Relaxed structures from a DFT study of these cases:
- an O vacancy with added 2 H near the interface of Al2O3 on Ga-terminated GaAs(001)
- an O vacancy near the interface of Al2O3 on Ga-terminated GaAs(001)

They can include metastable forms and reference structures, such as a clean host or a free molecule. Learned potentials proposed many of the starting structures, and made any amorphous part.

A periodic cell (Al56As48Ga56H4O94, charge +2), relaxed in r2SCAN:
258
Lattice="11.3358 0 0 0 11.3358 0 -0.0466 0.1965 31.2178" pbc="T T T"
O 1.86 4.184 0.205
Ga 8.667 8.689 0.179
Ga 8.161 2.758 0.293
Ga 5.771 5.508 0.339
Ga 2.6 8.797 0.259
Ga 0.141 11.238 0.317
Ga 5.274 0.471 0.52
Ga 2.889 2.94 0.983
As 9.825 4.299 1.395
As 1.266 7.144 1.475
As 7.058 7.273 1.478
As 4.105 10.066 1.722
As 9.903 10.063 1.738
As 1.346 1.364 1.883
As 6.973 1.466 1.893
As 4.389 4.451 1.994
Ga 8.475 5.765 2.912
Ga 11.241 2.983 2.991
Ga 2.711 5.863 3.043
Ga 11.321 8.55 3.043
Ga 5.627 8.626 3.002
Ga 8.476 0.061 3.196
Ga 2.795 0.051 3.285
Ga 5.733 2.982 3.35
As 1.355 4.366 4.445
As 9.877 7.15 4.437
As 9.875 1.582 4.5
As 4.19 7.249 4.457
As 7.028 9.978 4.523
As 4.226 1.531 4.61
As 7.17 4.46 4.568
As 1.345 9.952 4.57
Ga 11.296 0.132 5.898
Ga 2.778 2.983 5.925
Ga 5.631 5.839 5.88
Ga 11.308 5.781 5.884
Ga 8.485 8.572 5.893
Ga 5.665 0.107 5.964
Ga 8.521 2.987 5.961
Ga 2.822 8.613 5.953
As 1.385 1.537 7.332
As 7.087 1.559 7.344
As 4.236 4.405 7.308
As 1.399 7.187 7.335
As 7.055 7.21 7.34
As 9.891 10.038 7.306
As 9.934 4.388 7.361
As 4.233 10.038 7.357
Ga 2.823 0.131 8.74
Ga 8.512 0.137 8.731
Ga 5.655 2.989 8.724
Ga 2.843 5.807 8.745
Ga 8.493 5.799 8.735
Ga -0.001 8.646 8.722
Ga -0.005 2.959 8.75
Ga 5.664 8.644 8.752
As 4.256 1.551 10.135
As 1.426 4.377 10.135
As 9.909 7.236 10.137
As 7.093 10.07 10.143
As 9.925 1.542 10.179
As 7.086 4.394 10.166
As 4.25 7.243 10.18
As 1.421 10.05 10.177
Ga 5.7 0.162 11.541
Ga 2.82 2.944 11.52
Ga 0.032 5.833 11.504
Ga 8.502 8.659 11.541
Ga 0.022 0.141 11.589
Ga 8.501 2.968 11.569
Ga 5.702 5.852 11.566
Ga 2.844 8.654 11.614
As 4.241 4.386 12.867
As 9.969 4.419 12.919
As 1.454 1.549 13.017
As 7.098 1.548 13.013
As 1.403 7.208 13.001
As 7.107 7.3 13.018
As 9.922 10.044 12.986
As 4.309 10.112 12.998
Ga 0.039 3.038 14.343
Ga 5.612 3.016 14.293
Ga 2.872 5.743 14.317
Ga 8.609 5.87 14.307
Ga 8.534 0.11 14.407
Ga 2.937 0.18 14.437
Ga -0.006 8.656 14.406
Ga 5.696 8.734 14.464
As 7.082 4.488 15.548
As 4.23 7.211 15.72
As 9.963 1.603 15.762
As 1.46 4.373 15.827
As 1.544 9.979 15.792
As 4.271 1.715 15.875
As 10.007 7.166 15.927
As 7.175 10.12 15.986
Ga 0.322 0.365 16.936
Ga 8.274 2.934 16.877
Ga 5.835 5.95 17.001
Ga 2.263 7.869 17.018
Ga 5.851 0.456 17.2
Ga 0.402 6.009 17.301
Ga 8.427 8.392 17.276
Ga 2.69 2.941 17.39
O 6.892 7.446 17.727
O 1.687 1.371 17.926
O 7.07 1.77 17.858
H 5.348 5.255 18.287
O 8.707 3.735 18.452
O 0.029 10.94 18.704
O 4.754 11.269 18.657
O 2.99 3.954 18.918
O -0.009 5.138 18.895
O 4.402 7.905 19.046
O 9.209 8.654 19.176
Al 1.617 0.274 19.294
Al 6.163 7.824 19.281
O 2.509 10.036 19.319
H 0.803 7.953 19.385
Al 7.559 2.415 19.476
Al 10.027 3.911 19.641
Al 10.563 9.71 19.631
H 1.96 9.42 19.837
Al 4.271 9.689 19.809
Al 5.136 0.856 20.108
O 6.389 3.64 20.101
Al 1.406 4.709 20.119
O 0.4 8.43 20.14
O 6.157 9.436 20.067
O 9.185 2.169 20.183
O 6.855 0.77 20.331
O 0.301 3.147 20.269
Al 4.241 3.968 20.301
O 2.001 6.536 20.281
O 7.292 6.862 20.286
Al 3.694 6.978 20.515
O 4.897 5.664 20.704
Al 8.737 7.743 20.732
O 4.257 2.202 20.8
O 8.979 4.893 20.834
Al 7.043 5.151 20.792
O 1.751 0.888 20.944
O 10.301 10.664 21.074
Al 7.054 10.51 21.206
O 4.262 11.04 21.161
Al 9.692 0.996 21.275
O 2.736 4.284 21.311
O 3.831 8.575 21.282
Al 0.623 7.007 21.418
O 0.264 5.261 21.608
Al 0.875 2.284 21.658
O 8.221 9.137 21.687
Al 3.283 1.154 21.93
O 10.008 7.219 21.912
O 8.435 0.278 22.272
Al 9.94 5.218 22.337
O 10.732 1.7 22.523
O 6.81 5.212 22.558
Al 4.804 9.302 22.56
Al 9.381 10.082 22.603
O 6.231 10.413 22.834
O 2.115 2.513 22.902
Al 2.923 4.587 23.031
O 3.428 6.439 22.956
O 1.018 7.673 23.026
O 5.913 7.872 22.994
O 8.988 3.741 23.246
Al 5.285 6.114 23.186
O 6.567 2.041 23.305
O 3.901 0.676 23.527
Al 7.193 3.746 23.5
O 4.599 4.297 23.522
O 10.685 9.582 23.637
Al 7.473 0.411 23.782
O 3.55 9.299 23.824
Al 9.813 2.359 23.948
Al 10.687 7.573 23.867
Al 2.594 7.723 23.868
O 10.551 5.778 23.968
Al 7.127 8.699 24.036
O 8.294 10.107 24.24
Al 5.22 1.513 24.325
O 1.42 0.618 24.424
O 1.978 4.39 24.555
O 8.717 7.762 24.634
Al 1.516 2.518 24.654
Al 0.339 10.632 24.716
Al 2.961 10.831 24.656
O 8.711 1.319 24.822
O 11.112 3.026 24.894
O 5.283 6.246 24.974
O 6.778 4.14 25.146
O 6.393 0.414 25.246
Al 4.977 4.416 25.317
O 1.662 9.688 25.326
Al 10.81 4.746 25.365
O 4.61 2.61 25.502
O 2.23 7.092 25.54
Al 9.45 9.313 25.491
O 6.142 8.925 25.582
O 10.948 8.024 25.66
O 10.435 10.765 25.916
O 3.977 11.387 26.024
Al 2.198 5.36 26.083
O 9.343 5.089 26.301
Al 5.821 7.271 26.275
O 1.994 2.297 26.424
Al 1.258 8.338 26.391
Al 5.633 10.455 26.429
Al 7.771 1.115 26.471
Al 8.933 7.031 26.503
O 3.769 4.807 26.58
Al 3.68 1.742 26.671
Al 7.556 4.524 26.709
O 0.55 5.15 26.724
O 7.297 6.447 26.767
O 7.903 2.747 27.039
O 8.79 8.85 27.059
O 4.61 7.19 27.541
Al 10.481 11.058 27.647
O 6.669 11.441 27.628
Al 0.828 2.253 27.828
O 6.022 4.478 27.799
O 9.033 0.674 27.862
O 2.068 8.882 27.889
O 4.809 9.775 27.881
O 0.673 0.499 28.04
O 10.636 3.114 28.01
O 9.879 6.866 28.011
Al 10.355 5.124 28.107
Al 4.474 5.492 28.211
O 4.341 1.654 28.271
Al 8.972 2.63 28.459
Al 3.757 8.442 28.452
O 10.978 9.619 28.494
O 8.582 4.485 28.734
Al 9.598 8.498 28.773
Al 4.783 11.258 28.814
O 2.879 5.446 28.878
Al 1.406 10.288 28.947
O 1.845 2.815 29.15
Al 6.9 4.821 29.298
O 2.99 11.261 29.311
Al 7.658 11.435 29.26
Al 3.116 1.689 29.582
O 0.054 5.306 29.585
Al 1.695 4.593 29.746
O 5.572 5.947 29.728
O 8.409 9.814 29.706
O 8.243 1.841 29.911
O 3.613 8.445 30.143
O 5.986 11.415 30.104
H 10.787 0.911 30.371
O 9.764 7.702 30.475
O 1.164 10.089 30.72
O 6.914 4.25 30.951
O 3.951 1.968 31.077
Ga 10.85 6.249 31.145

A periodic cell (Al56As48Ga56H4O94, charge +2), relaxed in r2SCAN:
258
Lattice="11.3358 0 0 0 11.3358 0 -0.0466 0.1965 31.2178" pbc="T T T"
Ga 8.652 8.658 0.214
Ga 8.158 2.72 0.295
Ga 2.59 8.754 0.257
Ga 0.127 11.226 0.303
Ga 5.688 5.427 0.355
Ga 5.282 0.437 0.498
Ga 2.956 2.988 0.897
As 9.803 4.28 1.413
As 7.005 7.242 1.444
As 1.259 7.119 1.492
As 4.088 10.054 1.698
As 9.901 10.058 1.742
As 1.348 1.444 1.786
As 6.961 1.443 1.895
As 4.385 4.427 2.084
Ga 8.443 5.771 2.902
Ga 11.238 2.987 2.999
Ga 11.316 8.549 3.047
Ga 5.613 8.625 2.987
Ga 2.702 5.869 3.079
Ga 2.772 0.099 3.215
Ga 8.475 0.058 3.2
Ga 5.751 2.954 3.386
As 9.851 7.162 4.424
As 9.872 1.592 4.497
As 1.335 4.378 4.459
As 4.182 7.272 4.464
As 1.341 9.998 4.531
As 7.009 9.985 4.512
As 4.201 1.53 4.601
As 7.168 4.472 4.576
Ga 11.297 0.153 5.896
Ga 2.773 3.001 5.924
Ga 11.287 5.809 5.882
Ga 5.628 5.862 5.884
Ga 8.471 8.594 5.885
Ga 2.812 8.664 5.935
Ga 5.649 0.124 5.955
Ga 8.533 3.016 5.963
As 1.377 1.569 7.332
As 7.074 1.595 7.321
As 4.224 4.435 7.3
As 1.379 7.236 7.309
As 7.046 7.245 7.339
As 9.876 10.067 7.291
As 9.925 4.427 7.368
As 4.218 10.077 7.356
Ga 2.815 0.175 8.748
Ga 8.503 0.183 8.711
Ga -0.003 3.006 8.749
Ga 5.657 3.033 8.715
Ga 8.487 5.848 8.742
Ga 2.829 5.859 8.719
Ga 5.66 8.696 8.743
Ga 11.315 8.683 8.714
As 4.265 1.599 10.128
As 1.421 4.441 10.124
As 4.224 7.311 10.146
As 7.094 10.125 10.132
As 9.908 1.599 10.154
As 7.069 4.456 10.162
As 9.902 7.283 10.151
As 1.381 10.102 10.162
Ga 5.717 0.219 11.545
Ga 2.833 3.013 11.493
Ga 0.032 5.883 11.523
Ga 5.688 5.952 11.536
Ga -0.015 0.201 11.578
Ga 8.509 3.041 11.55
Ga 2.811 8.714 11.583
Ga 8.499 8.729 11.55
As 4.229 4.495 12.827
As 9.97 4.465 12.934
As 4.276 10.164 12.947
As 1.448 1.615 12.956
As 7.133 1.625 13.001
As 1.398 7.285 13.012
As 7.073 7.393 13.007
As 9.895 10.128 13.017
Ga 5.655 3.144 14.204
Ga 0.054 3.049 14.342
Ga 2.858 5.804 14.329
Ga 8.609 5.98 14.27
Ga 2.926 0.26 14.369
Ga 11.311 8.73 14.425
Ga 8.502 0.182 14.48
Ga 5.627 8.823 14.459
As 7.116 4.577 15.524
As 4.147 1.976 15.707
As 10.115 1.578 15.827
As 1.374 4.492 15.838
As 4.237 7.229 15.759
As 1.601 10.05 15.797
As 9.893 7.327 15.896
As 6.921 10.325 15.966
Ga 8.46 3.065 16.75
Ga 2.174 7.792 16.948
Ga 5.883 5.992 17.045
Ga 0.562 0.427 17.134
Ga 5.746 0.971 17.142
Ga 8.277 8.681 17.142
Ga 0.246 6.129 17.28
Ga 2.647 3.163 17.454
O 7.29 1.84 17.663
O 6.886 7.507 17.695
H 2.871 10.026 17.936
O 1.913 1.454 18.016
O 8.811 3.754 18.415
H 5.456 5.28 18.367
O 4.643 1.511 18.684
O 8.961 9.217 18.748
O 3.184 10.356 18.796
O 0.184 10.716 18.757
O 11.29 5.192 18.851
O 2.842 4.115 19.109
Al 3.06 0.778 19.276
Al 7.851 2.322 19.289
O 4.482 7.844 19.266
Al 6.273 7.816 19.303
H 0.6 11.22 19.478
Al 10.103 3.914 19.622
Al 10.374 9.615 19.622
O 6.169 9.527 19.882
O 9.428 2.04 20.014
Al 4.382 9.675 19.96
O 6.615 3.357 20.122
O 7.013 0.793 20.177
Al 1.244 4.886 20.175
Al 5.5 1.687 20.261
O 0.312 3.28 20.329
O 7.388 6.759 20.278
O 1.952 6.758 20.353
O 10.648 8.039 20.423
Al 3.853 4.162 20.609
Al 3.643 7.12 20.687
O 4.278 11.453 20.708
O 1.98 1.103 20.758
Al 7.227 4.959 20.77
O 9.024 4.745 20.863
Al 8.886 7.575 20.912
O 4.708 5.696 21.01
Al 7.096 10.535 21.02
O 10.421 10.664 21.065
O 4.326 2.57 21.237
Al 9.788 0.962 21.264
Al 0.558 7.154 21.391
O 3.867 8.789 21.427
O 8.293 9.169 21.423
O 0.065 5.485 21.526
Al 0.978 2.336 21.614
O 2.378 4.393 21.562
Al 3.332 1.241 21.981
O 8.507 0.246 22.257
Al 9.879 5.156 22.444
O 10.811 1.707 22.495
O 6.774 5.015 22.494
O 9.467 6.966 22.463
Al 9.396 10.002 22.511
O 6.18 10.491 22.599
Al 4.94 9.197 22.771
O 2.109 2.355 22.986
O 6.034 7.787 22.978
Al 5.245 6.005 23.074
O 3.339 6.549 23.082
O 0.904 7.651 23.076
Al 2.768 4.772 23.25
O 6.544 1.921 23.274
O 8.989 3.62 23.281
O 3.923 0.474 23.463
Al 7.209 3.603 23.487
O 4.457 4.333 23.506
Al 7.452 0.233 23.705
O 10.594 9.512 23.673
Al 9.828 2.218 23.947
Al 10.592 7.343 23.956
O 3.687 9.189 24.009
O 10.672 5.555 24.067
Al 2.464 7.777 24.057
O 8.204 9.873 24.147
Al 7.209 8.354 24.2
Al 5.217 1.34 24.295
O 1.442 0.474 24.527
Al 1.507 2.428 24.702
O 1.884 4.317 24.727
Al 0.323 10.498 24.7
Al 2.966 10.729 24.671
O 8.697 1.145 24.788
O 8.699 7.564 24.846
O 5.398 6.175 24.897
O 11.081 2.831 24.994
O 6.772 4.015 25.124
O 6.385 0.245 25.198
Al 4.99 4.327 25.22
O 1.647 9.441 25.184
O 4.582 2.498 25.395
Al 10.838 4.563 25.471
Al 9.452 9.199 25.513
O 6.152 8.777 25.629
O 2.169 6.961 25.69
O 10.915 7.922 25.71
O 10.45 10.643 25.942
O 3.977 11.308 26.029
Al 5.792 7.128 26.295
Al 7.772 0.995 26.435
O 9.319 4.98 26.357
Al 2.195 5.269 26.438
Al 5.629 10.333 26.421
O 2.003 2.213 26.467
O 3.868 4.7 26.502
Al 1.196 8.239 26.452
Al 3.696 1.684 26.642
Al 8.89 6.922 26.613
Al 7.533 4.4 26.714
O 0.471 4.985 26.882
O 7.253 6.324 26.866
O 7.901 2.625 27.015
O 8.789 8.784 27.115
O 4.583 7.093 27.553
O 6.636 11.36 27.608
Al 10.462 10.953 27.667
Al 0.802 2.161 27.838
O 6.005 4.331 27.806
O 9.004 0.557 27.872
O 2.064 8.878 27.87
O 4.802 9.691 27.887
O 0.652 0.412 28.053
O 10.6 2.984 28.074
Al 4.441 5.366 28.139
O 9.837 6.77 28.103
O 4.353 1.617 28.245
Al 10.3 5.012 28.161
O 2.633 5.402 28.389
Al 3.735 8.377 28.439
Al 8.933 2.522 28.467
O 10.982 9.527 28.526
O 8.531 4.361 28.768
Al 9.585 8.433 28.82
Al 4.798 11.213 28.772
Al 1.41 10.25 28.957
O 1.836 2.762 29.142
Al 6.829 4.694 29.311
O 3.007 11.219 29.296
Al 7.646 11.356 29.258
Al 3.131 1.647 29.562
Al 1.671 4.573 29.59
O 0.007 5.202 29.65
O 5.363 5.703 29.734
O 8.397 9.749 29.73
O 8.204 1.76 29.923
O 3.537 8.313 30.124
O 5.976 11.352 30.088
H 10.754 0.858 30.34
O 9.767 7.668 30.53
O 1.173 10.078 30.73
O 3.985 1.949 31.046
O 6.908 4.231 30.991
O 2.248 4.558 31.171
Ga 10.835 6.214 31.18

A periodic cell (Al56As48Ga56H4O94), relaxed in r2SCAN:
258
Lattice="11.3358 0 0 0 11.3358 0 -0.0466 0.1965 31.2178" pbc="T T T"
Ga 8.663 8.695 0.169
Ga 2.566 8.819 0.248
Ga 8.168 2.739 0.272
O 1.743 4.09 0.268
Ga 5.798 5.485 0.342
Ga 0.123 11.249 0.327
Ga 5.272 0.465 0.514
Ga 2.863 2.899 1.008
As 9.82 4.28 1.387
As 1.263 7.139 1.48
As 7.068 7.25 1.487
As 4.105 10.04 1.71
As 9.895 10.043 1.748
As 1.339 1.317 1.919
As 6.977 1.446 1.883
As 4.377 4.426 1.974
Ga 8.46 5.717 2.925
Ga 11.219 2.942 3.001
Ga 2.693 5.822 3.05
Ga 5.608 8.58 3.009
Ga 11.294 8.512 3.061
Ga 8.449 11.355 3.211
Ga 5.704 2.94 3.346
Ga 2.782 11.323 3.303
As 9.851 7.094 4.446
As 9.851 1.532 4.512
As 1.33 4.317 4.452
As 4.168 7.197 4.466
As 6.999 9.925 4.534
As 4.204 1.475 4.616
As 7.141 4.404 4.574
As 1.324 9.894 4.586
Ga 11.259 0.062 5.92
Ga 2.736 2.908 5.945
Ga 11.266 5.71 5.907
Ga 5.591 5.764 5.902
Ga 8.441 8.495 5.916
Ga 8.477 2.915 5.98
Ga 2.783 8.537 5.977
Ga 5.621 11.372 5.988
As 4.193 4.321 7.322
As 1.354 7.107 7.346
As 9.853 9.951 7.315
As 1.341 1.456 7.356
As 7.044 1.479 7.358
As 9.885 4.309 7.379
As 7.008 7.125 7.363
As 4.189 9.958 7.378
Ga 8.456 11.368 8.747
Ga 5.596 2.885 8.758
Ga 11.267 2.867 8.788
Ga 2.778 5.709 8.765
Ga 8.425 5.693 8.781
Ga 5.603 8.545 8.792
Ga 11.282 8.547 8.754
Ga 2.759 11.362 8.785
As 4.201 1.436 10.163
As 9.853 1.427 10.191
As 1.37 4.28 10.155
As 7.008 4.276 10.208
As 4.167 7.138 10.197
As 9.856 7.127 10.155
As 1.353 9.936 10.217
As 7.047 9.963 10.161
Ga 2.756 2.831 11.552
Ga 8.408 2.808 11.618
Ga 5.585 5.727 11.605
Ga 11.295 5.715 11.551
Ga 8.449 8.541 11.578
Ga 5.633 11.355 11.584
Ga 11.272 11.364 11.632
Ga 2.757 8.513 11.683
As 9.91 4.236 12.908
As 4.124 4.274 12.93
As 1.38 1.438 13.019
As 7.015 7.173 12.994
As 9.86 9.917 13.033
As 4.251 9.962 13.032
As 6.993 1.389 13.086
As 1.314 7.068 13.071
Ga 8.516 5.701 14.227
Ga 0.018 2.939 14.418
Ga 5.475 2.875 14.362
Ga 2.861 11.405 14.435
Ga 2.642 5.49 14.458
Ga 11.266 8.541 14.511
Ga 5.62 8.555 14.528
Ga 8.414 11.232 14.496
As 7.029 4.324 15.535
As 4.169 6.942 15.693
As 9.89 1.421 15.754
As 9.807 6.997 15.817
As 1.626 9.821 15.821
As 4.071 1.633 15.957
As 1.1 4.393 16.02
As 7.035 9.918 16.115
Ga 0.355 0.228 16.837
Ga 8.249 2.808 16.872
Ga 5.678 5.634 17.044
Ga 5.745 0.393 17.195
Ga 8.121 7.899 17.3
Ga 2.304 2.85 17.481
Ga 3.03 7.988 17.543
O 6.967 1.749 17.889
H 4.98 4.599 18.033
Ga 10.936 6.829 18.05
O 6.623 6.997 17.978
O 1.251 1.282 18.174
O 8.661 3.669 18.441
O 11.172 10.338 18.356
O 4.528 8.552 18.6
H 10.238 10.26 18.588
O 4.699 11.273 18.692
O 9.241 7.689 18.839
Al 0.912 8.86 18.842
O 2.729 3.914 19.024
O 11.156 5.152 18.988
H 2.073 7.122 19.294
O 2.137 10.122 19.422
Al 7.508 2.457 19.487
Al 5.836 7.648 19.533
Al 1.11 0.233 19.643
Al 9.951 3.918 19.668
Al 3.935 9.812 19.727
Al 4.357 4.091 20.038
Al 1.294 4.694 20.046
Al 5.199 0.809 20.095
O 6.372 3.809 20.089
O 4.88 6.067 20.146
O 1.914 6.631 20.211
O 6.906 0.773 20.323
O 9.074 2.371 20.361
O 0.272 3.169 20.371
O 7.252 6.95 20.52
Al 8.825 7.689 20.544
O 6.114 9.339 20.514
O 0.167 8.665 20.553
O 4.341 2.269 20.675
O 10.869 11.366 20.664
Al 7.196 5.222 20.833
O 9.016 4.971 20.876
O 8.812 9.415 20.988
O 1.841 1.02 21.084
Al 3.53 6.67 21.11
O 3.822 8.444 21.092
Al 7.364 10.524 21.203
O 4.247 11.043 21.172
O 3.086 4.745 21.299
Al 9.724 1.183 21.367
Al 0.504 7.13 21.432
Al 10.485 9.821 21.486
O 0.359 5.341 21.63
Al 3.417 1.231 21.828
Al 0.882 2.327 21.755
O 9.949 7.197 21.99
O 8.577 0.256 22.223
Al 5.041 9.304 22.186
Al 10.006 5.29 22.378
O 6.739 5.223 22.553
O 10.763 1.855 22.652
O 2.151 2.846 22.875
O 3.557 6.611 22.948
O 6.49 10.358 22.857
O 1.066 7.696 23.02
Al 2.969 4.553 23.073
O 6.025 7.902 23.053
O 10.796 9.758 23.24
O 6.687 2.144 23.269
O 9.042 3.884 23.31
Al 5.406 6.218 23.382
O 4.002 0.914 23.462
Al 7.251 3.822 23.523
O 3.734 9.459 23.553
O 4.61 4.421 23.671
Al 7.665 0.372 23.755
Al 10.65 7.667 23.828
Al 2.645 7.996 23.817
Al 9.846 2.491 24.033
O 10.638 5.864 23.999
Al 7.119 8.912 24.089
O 1.51 0.735 24.285
Al 5.353 1.664 24.294
Al 0.39 10.71 24.435
Al 3.097 10.938 24.441
O 2 4.525 24.596
O 8.258 10.22 24.575
Al 1.552 2.629 24.654
O 8.797 7.842 24.664
O 8.767 1.418 24.844
O 11.167 3.128 24.973
O 1.776 9.708 24.971
O 5.316 6.316 25.126
O 6.428 0.526 25.215
O 6.836 4.244 25.167
Al 10.901 4.859 25.391
Al 5.026 4.485 25.458
O 2.341 7.238 25.491
Al 9.482 9.415 25.516
O 4.698 2.676 25.551
O 11.032 8.217 25.555
O 6.119 8.991 25.638
O 10.632 10.802 25.807
O 3.988 11.42 25.936
Al 2.253 5.523 26.057
Al 1.338 8.518 26.233
O 9.409 5.168 26.313
Al 7.804 1.169 26.426
O 2.042 2.343 26.396
Al 5.874 7.373 26.376
Al 5.654 10.56 26.387
Al 8.978 7.12 26.504
Al 3.714 1.749 26.623
Al 7.63 4.597 26.727
O 3.752 4.896 26.672
O 0.625 5.29 26.756
O 7.359 6.537 26.836
O 7.934 2.803 27.037
O 8.88 8.931 27.097
Al 10.56 11.116 27.542
O 6.705 0.173 27.615
O 4.624 7.263 27.608
O 2.095 9.061 27.749
O 9.099 0.711 27.789
Al 0.873 2.325 27.795
O 6.048 4.554 27.782
O 4.828 9.868 27.856
O 0.717 0.58 28.022
O 10.685 3.19 27.992
O 9.97 6.946 27.991
Al 10.424 5.205 28.097
O 4.355 1.687 28.239
Al 4.505 5.567 28.284
Al 9.025 2.67 28.427
Al 3.744 8.565 28.396
O 11.016 9.721 28.496
O 8.622 4.541 28.719
Al 9.664 8.57 28.773
Al 4.818 11.324 28.807
Al 1.425 10.372 28.934
O 1.872 2.861 29.137
O 3.016 5.426 29.121
Al 7.698 11.466 29.227
Al 6.947 4.862 29.287
O 3.018 11.31 29.317
Al 3.14 1.737 29.56
O 0.099 5.355 29.595
O 5.675 6.026 29.743
O 8.434 9.852 29.712
Al 1.717 4.599 29.816
O 8.293 1.858 29.87
O 3.505 8.504 30.069
O 6.018 11.453 30.096
H 10.771 0.948 30.401
O 9.787 7.733 30.468
O 1.164 10.135 30.709
O 6.908 4.213 30.915
O 3.955 1.976 31.075
Ga 10.853 6.266 31.154
